Compound, Symmetry, Theory, Remark, Result
Ag3Ti3Hf3HgMg2, "Cmm2, No. 35", GGA-PBEsol, -, mean separation ⟨d⟩ between mercury and its 12 closest neighbors 2.971 Å
ordered Mg0.5Zn0.25Hg0.25F, "P2/m, No. 10", r²SCAN, doubtful, mean separation ⟨d⟩ between mercury and its 12 closest neighbors 3.337 Å; mean separation ⟨d⟩ between zinc and its 12 closest neighbors 3.336 Å
MgHg2Hf3Ti3Ag3, Cmm2, GGA-PBEsol, -, mean separation ⟨d⟩ between mercury and its 12 closest neighbors 2.979 Å